First-principles data

According to rev-vdW-DF2, an ordered monolayer of the alcohol C12H26O (R-OH → RO* + ½ H2, R = dodecyl) on pristine Cu(111) (3.64 molecules per nm², 1 per cell) (remark: this kind of calculation missed its lab check; such tilts were far too large) has a tail-group tilt (from surface normal) of 48 °.
According to rev-vdW-DF2, an ordered monolayer of the alkyne C14H26 (R-C≡CH → RCC* + ½ H2, R = dodecyl) on bare W(110) (4.72 molecules per nm², 1 per cell) (remark: this kind of calculation missed its lab check; such tilts were far too large) has a tail-group tilt (from surface normal) of 34 °.
At the rev-vdW-DF2 level, an ordered monolayer of the amine C10H6F17N (R-NH2 → RNH2*, R = 1H,1H,2H,2H-perfluorodecyl) on pristine (001) facet of monoclinic-phase HfO₂ (1.9 molecules per nm², 1 per cell) (remark: this kind of calculation missed its lab check; such tilts were far too large) shows a tail-group tilt (from surface normal) of 64 °.
At the rev-vdW-DF2 level, an ordered monolayer of the phosphonic acid C4H11O3P (R-PO(OH)2 → RPO3H* + H*, R = butyl, H* on a surface anion) on bare wurtzite ZnO(10-10) (2.98 molecules per nm², 1 per cell) (remark: this kind of calculation missed its lab check; such tilts were far too large) shows a tail-group tilt (from surface normal) of 64 °.
At the rev-vdW-DF2 level, an ordered monolayer of the thiol C8H18S (R-SH → RS* + ½ H2, R = octyl) on pristine Co(0001) (3.81 molecules per nm², 1 per cell) (remark: this kind of calculation missed its lab check; such tilts were far too large) shows a tail-group tilt (from surface normal) of 48 °.
According to rev-vdW-DF2, an ordered monolayer of the carboxylic acid C13H10O2 (R-COOH → RCOO* + ½ H2, R = biphenyl-4-yl) on pristine TiN(100) (3.74 molecules per nm², 1 per cell) (remark: this kind of calculation missed its lab check; such tilts were far too large) has a tail-group tilt (from surface normal) of 24 °.
At the rev-vdW-DF2 level, an ordered monolayer of the thiol C12H26S (R-SH → RS* + H*, R = dodecyl, H* on a surface anion) on α-Al₂O₃ (surface orientation (0001), no adsorbates) (2.56 molecules per nm², 1 per cell) (remark: this kind of calculation missed its lab check; such tilts were far too large) shows a tail-group tilt (from surface normal) of 62 °.
According to rev-vdW-DF2, an ordered monolayer of the phosphonic acid C4H11O3P (R-PO(OH)2 → RPO3* + H2, R = butyl) on pristine Mo(110) (4.77 molecules per nm², 1 per cell) (remark: this kind of calculation missed its lab check; such tilts were far too large) has a tail-group tilt (from surface normal) of 40 °.
At the rev-vdW-DF2 level, an ordered monolayer of the carboxylic acid C9H18O2 (R-COOH → RCOO* + ½ H2, R = octyl) on bare Ru(0001) (5.29 molecules per nm², 1 per cell) (remark: this kind of calculation missed its lab check; such tilts were far too large) shows a tail-group tilt (from surface normal) of 23 °.
According to rev-vdW-DF2, an ordered monolayer of the silanetriol C12H25F3O3Si (O-H* + R-Si(OH)3 → O-Si(OH)2R* + H2O, R = 12,12,12-trifluorododecyl) on α-cristobalite SiO2(101) with 4.9 single silanols per nm² (2.45 molecules per nm², 1 per cell) (remark: this kind of calculation missed its lab check; such tilts were far too large; the silanes aren't cross-linked) has a tail-group tilt (from surface normal) of 61 °.
According to rev-vdW-DF2, an ordered monolayer of the phosphonic acid C4H11O3P (R-PO(OH)2 → RPO3H* + H*, R = butyl, H* on a surface anion) on pristine (001) facet of monoclinic-phase WO₃ (1.84 molecules per nm², 1 per cell) (remark: this kind of calculation missed its lab check; such tilts were far too large; protons moved, so the layer isn't quite the equation's product) has a tail-group tilt (from surface normal) of 97 °.
According to rev-vdW-DF2, an ordered monolayer of the phosphonic acid C8H19O3P (R-PO(OH)2 → RPO3H* + ½ H2, R = octyl) on pristine Ir(111) (3.93 molecules per nm², 1 per cell) (remark: this kind of calculation missed its lab check; such tilts were far too large) has a tail-group tilt (from surface normal) of 50 °.
At the rev-vdW-DF2 level, an ordered monolayer of the carboxylic acid C9H18O2 (R-COOH → RCOO* + H*, R = octyl, H* on a surface anion) on pristine (-111) facet of monoclinic-phase ZrO₂ (2.25 molecules per nm², 1 per cell) (remark: this kind of calculation missed its lab check; such tilts were far too large) shows a tail-group tilt (from surface normal) of 80 °.
According to rev-vdW-DF2, an ordered monolayer of the carboxylic acid C9H18O2 (R-COOH → RCOO* + ½ H2, R = octyl) on pristine Au(111) (4.58 molecules per nm², 1 per cell) (remark: this kind of calculation missed its lab check; such tilts were far too large; without the herringbone reconstruction) has a tail-group tilt (from surface normal) of 37 °.